Computed values

formula, space group, functional, remark, highest zone-center phonon frequency [cm⁻¹]
Ca2PdCd, Amm2, PET-OMat-S (machine-learned potential), without LO-TO splitting, 194
Li2TaNbO6, R-3, MACE-MPA-0+D3(BJ) (machine-learned potential), without LO-TO splitting, 899
WMo2Si6, C222, DFT-PBE, without LO-TO splitting, 411
MgZnCl4, P2/m, PET-MAD-S 1.6+D3(BJ) (machine-learned potential), without LO-TO splitting, 334
Cd2S3Te2Zn3, "R3m, rhombohedral", SevenNet-l3i5 (machine-learned potential), without LO-TO splitting, 305
MoNi4V, "C2/m, monoclinic", PET-OMat-S (machine-learned potential), without LO-TO splitting, 270
Co2Cu, I4/mmm, DFT-PBE, without LO-TO splitting, 261
Ag2KSbTe4, "I-42m, tetragonal", DFT-PBEsol, without LO-TO splitting, 186
ordered Cd0.5Zn0.5Cl2, "C2/m, monoclinic", PET-OMat-S+D3(BJ) (machine-learned potential), without LO-TO splitting, 240
AlCu2GaO4, "Pnnm, orthorhombic", DFT-PBEsol, without LO-TO splitting, 773
Cd2HgSeTe2, P3m1, PET-OMat-S+D3(BJ) (machine-learned potential), without LO-TO splitting, 179
K2PbPCl, Cmmm, SevenNet-l3i5 (machine-learned potential), doubtful: it relaxed to a cell whose proportions differ from the given one's by over 8%; without LO-TO splitting, 146
F4PbSr, "R-3m, rhombohedral", SevenNet-0 (machine-learned potential), without LO-TO splitting, 288
Ag2AlCu, "P3m1, trigonal", EAM (force field), without LO-TO splitting, 261
Co2Cu2Al, I4/mmm, PET-OMat-S (machine-learned potential), without LO-TO splitting, 319
Ta2B, Pbcn, PET-OMat-S (machine-learned potential), without LO-TO splitting, 706
Al5PAs4, R3m, PET-OMat-S (machine-learned potential), without LO-TO splitting, 430
C2NbSi, "R3m, rhombohedral", DFT-PBEsol, without LO-TO splitting, 700
IrPtGeSi, P21/m, PET-OMat-S (machine-learned potential), without LO-TO splitting, 397
ordered InP0.5Sb0.5, "R3m, rhombohedral", PET-OMat-S (machine-learned potential), without LO-TO splitting, 277
CoNiGeSi, P21/m, MACE-MPA-0 (machine-learned potential), without LO-TO splitting, 356
GaGe2Te2Tl, "R3m, rhombohedral", DFT (LDA), without LO-TO splitting, 274
In3N6Sc2Y, "C2/m, monoclinic", MACE-MPA-0+D3(BJ) (machine-learned potential), without LO-TO splitting, 514
AlAs2Ga2Sb, "P3m1, trigonal", DFT-PBE, without LO-TO splitting, 344